First-principles data

When Ga<sub>3</sub>CuO<sub>6</sub> in Pc, No. 7 is calculated with r2SCAN meta-GGA, the ρ is 6.38 g cm⁻³, the formation energy with respect to competing phases is 38 meV atom⁻¹ and the cohesive energy E<sub>c</sub> is 4.63 eV/atom. When TiAl<sub>2</sub>S<sub>4</sub> in Cmcm, No. 63 is calculated with r2SCAN+rVV10, the ρ is 3.04 g cm⁻³, the formation energy with respect to competing phases is 45 meV atom⁻¹, the cohesive energy E<sub>c</sub> is 4.87 eV/atom and the total density of states (TDOS) at E<sub>F</sub> is 0.18 per eV per atom. When LiMgMn2Ge2 in P4mm is calculated with r2SCAN meta-GGA, the ρ is 4.62 g cm⁻³, the formation energy with respect to competing phases is 27 meV atom⁻¹, the cohesive energy E<sub>c</sub> is 3.19 eV/atom and the total density of states (TDOS) at E<sub>F</sub> is 0.36 per eV per atom. We ran r2SCAN+U on NiGe<sub>2</sub>O<sub>5</sub> in P6<sub>3</sub>/mmc, No. 194 and found that its ρ is 5.66 g cm⁻³ and its formation energy with respect to competing phases is 307 meV atom⁻¹. We ran r2SCAN+rVV10 on CsLaSn4S10 in P-1 and found that its ρ is 4.08 g cm⁻³, its formation energy with respect to competing phases is 43 meV atom⁻¹ and its cohesive energy E<sub>c</sub> is 4.03 eV/atom. When Ge<sub>3</sub>As<sub>4</sub> in P4/nmm, No. 129 is calculated with r2SCAN+rVV10, the ρ is 6.19 g cm⁻³, the cohesive energy E<sub>c</sub> is 3.38 eV/atom and the total density of states (TDOS) at E<sub>F</sub> is 0.332 per eV per atom. We ran r2SCAN meta-GGA on Ga<sub>2</sub>SrGeN<sub>4</sub> in P2<sub>1</sub>, No. 4 and found that its ρ is 5.65 g cm⁻³, its formation energy with respect to competing phases is 59 meV atom⁻¹ and its cohesive energy E<sub>c</sub> is 4.45 eV/atom. We ran r2SCAN meta-GGA on Au<sub>2</sub>MnZr in P6<sub>3</sub>/mmc, No. 194 and found that its ρ is 11.87 g cm⁻³, its formation energy with respect to competing phases is 91 meV atom⁻¹, its cohesive energy E<sub>c</sub> is 4.39 eV/atom and its total density of states (TDOS) at E<sub>F</sub> is 0.52 per eV per atom. We ran r2SCAN meta-GGA on RuCu<sub>2</sub>O<sub>6</sub> in P-1, No. 2 and found that its ρ is 5.37 g cm⁻³, its formation energy with respect to competing phases is 66 meV atom⁻¹, its cohesive energy E<sub>c</sub> is 4.16 eV/atom and its total density of states (TDOS) at E<sub>F</sub> is 0.08 per eV per atom. When Co<sub>3</sub>B<sub>2</sub> in Pnnm, No. 58 is calculated with DFT (PBEsol), the ρ is 8.08 g cm⁻³ and the total density of states (TDOS) at E<sub>F</sub> is 0.90 per eV per atom. When Zr<sub>3</sub>SrCS<sub>5</sub> in Amm2, No. 38 is calculated with r2SCAN meta-GGA, the ρ is 4.35 g cm⁻³, the formation energy with respect to competing phases is 73 meV atom⁻¹, the cohesive energy E<sub>c</sub> is 5.88 eV/atom and the total density of states (TDOS) at E<sub>F</sub> is 0.15 per eV per atom. We ran r2SCAN meta-GGA on IrYB in Pbca, No. 61 and found that its ρ is 9.41 g cm⁻³, its formation energy with respect to competing phases is -1 meV atom⁻¹, its cohesive energy E<sub>c</sub> is 6.64 eV/atom and its total density of states (TDOS) at E<sub>F</sub> is 0.21 per eV per atom. We ran r2SCAN meta-GGA on RuTiO<sub>4</sub> in P2<sub>1</sub>/c, No. 14 and found that its ρ is 5.63 g cm⁻³, its formation energy with respect to competing phases is 14 meV atom⁻¹, its cohesive energy E<sub>c</sub> is 5.97 eV/atom and its total density of states (TDOS) at E<sub>F</sub> is 0.21 per eV per atom. We ran r2SCAN+U on CoCuRbO<sub>2</sub> in P2<sub>1</sub>, No. 4 and found that its ρ is 4.17 g cm⁻³ and its formation energy with respect to competing phases is 44 meV atom⁻¹. We ran r2SCAN meta-GGA on Mo<sub>3</sub>InO<sub>3</sub> in C2/m, No. 12 and found that its ρ is 7.35 g cm⁻³, its cohesive energy E<sub>c</sub> is 5.26 eV/atom and its total density of states (TDOS) at E<sub>F</sub> is 0.273 per eV per atom. When Bi<sub>3</sub>InZn<sub>3</sub> in P3, No. 143 is calculated with r2SCAN+rVV10, the ρ is 8.30 g cm⁻³, the formation energy with respect to competing phases is 21 meV atom⁻¹, the cohesive energy E<sub>c</sub> is 2.18 eV/atom and the total density of states (TDOS) at E<sub>F</sub> is 0.16 per eV per atom.